DFT results

Task: estimate the LC-ωPBE-D3(BJ)/SMD//B3LYP-D4 result for the nucleophilic cleavage by F⁻ of the Si–N bond in the Si(NH<sub>2</sub>)<sub>3</sub>-NHSi(NH<sub>2</sub>)<sub>3</sub> cluster model of Si3N4 in aqueous media (3 added explicit waters, c(etchant) = 1 mol/L, along the associative path) (remark: this method missed its lab check).
Answer: free energy of the product complex with respect to the isolated reactants at 25 °C 54.8 kJ mol⁻¹

Q: What does ωB97M-V/SMD//B3LYP-D4 give for the aqueous cleavage of the Si-Si bond of SiH2(OH)-SiH2PH2 (a cluster model of phosphorus-doped silicon) by F⁻ (3 added explicit waters, c(etchant) = 1 mol/L, along the associative path) (remark: this method missed its lab check)?
A: The free energy of the product complex with respect to the isolated reactants at 25 °C is -62.8 kJ mol⁻¹.